{"compound": "C14H18Br2N2Pd", "space_group": "P-1", "method": "r2SCAN+rVV10", "size of the Br NMR quadrupolar coupling CQ [MHz]": 290, "max. NQR freq. (Br) [MHz]": 145}
{"compound": "Ge3Ir4La2Mg", "space_group": "P-4m2", "method": "r2SCAN meta-GGA", "size of the Mg NMR quadrupolar coupling CQ [MHz]": 0.457, "max. NQR freq. (Mg) [MHz]": 0.137}
{"compound": "Sm2CoMnO6", "space_group": "P21/c", "method": "r2SCAN+U", "size of the Mn NMR quadrupolar coupling CQ [MHz]": 7.70, "max. NQR freq. (Mn) [MHz]": 2.20}
{"compound": "BiO2Tb2", "space_group": "I4/mmm", "method": "r2SCAN meta-GGA", "size of the O NMR quadrupolar coupling CQ [MHz]": 0.614, "max. NQR freq. (O) [MHz]": 0.184}
{"compound": "SrZn2AlGe", "space_group": "I4mm", "method": "r2SCAN meta-GGA", "size of the Zn NMR quadrupolar coupling CQ [MHz]": 10.7, "max. NQR freq. (Zn) [MHz]": 3.22, "Vzz at the Al nucleus [×10²¹ V/m²]": -0.24, "(Vxx − Vyy)/Vzz at the Al site": 0.00, "size of the Al NMR quadrupolar coupling CQ [MHz]": 0.857, "max. NQR freq. (Al) [MHz]": 0.257}
{"compound": "BaLaInS4", "space_group": "P21/m", "method": "r2SCAN+rVV10", "size of the La NMR quadrupolar coupling CQ [MHz]": 56.9, "max. NQR freq. (La) [MHz]": 10.9, "Vzz at the In nucleus [×10²¹ V/m²]": -4.76, "(Vxx − Vyy)/Vzz at the In site": 0.86, "size of the In NMR quadrupolar coupling CQ [MHz]": 88.8, "max. NQR freq. (In) [MHz]": 13.9}
{"compound": "MgMoN2", "space_group": "P63/mmc", "method": "r2SCAN meta-GGA", "size of the Mo NMR quadrupolar coupling CQ [MHz]": 2.38, "max. NQR freq. (Mo) [MHz]": 0.713, "Vzz at the N nucleus [×10²¹ V/m²]": -1.90, "(Vxx − Vyy)/Vzz at the N site": 0.00, "size of the N NMR quadrupolar coupling CQ [MHz]": 0.937, "max. NQR freq. (N) [MHz]": 0.703}
{"compound": "LaLi6Pd2", "space_group": "P4/mmm", "method": "r2SCAN meta-GGA", "size of the Pd NMR quadrupolar coupling CQ [MHz]": 161, "max. NQR freq. (Pd) [MHz]": 48.3}
{"compound": "K3O6SbSr2", "space_group": "C2/m", "method": "r2SCAN meta-GGA", "size of the Sb NMR quadrupolar coupling CQ [MHz]": 14.4, "max. NQR freq. (Sb) [MHz]": 4.12}
{"compound": "Au6BiPd2", "space_group": "C2/m", "method": "r2SCAN meta-GGA", "size of the Bi NMR quadrupolar coupling CQ [MHz]": 360, "max. NQR freq. (Bi) [MHz]": 59.6}
{"compound": "Co2MnMo", "space_group": "P4/mmm", "method": "r2SCAN meta-GGA", "size of the Mn NMR quadrupolar coupling CQ [MHz]": 3.22, "max. NQR freq. (Mn) [MHz]": 0.966, "Vzz at the Co nucleus [×10²¹ V/m²]": 1.31, "(Vxx − Vyy)/Vzz at the Co site": 0.32, "size of the Co NMR quadrupolar coupling CQ [MHz]": 13.3, "max. NQR freq. (Co) [MHz]": 2.83}
{"compound": "ScSn6Ta6", "space_group": "P6/mmm", "method": "r2SCAN meta-GGA", "size of the Ta NMR quadrupolar coupling CQ [MHz]": 2583, "max. NQR freq. (Ta) [MHz]": 510}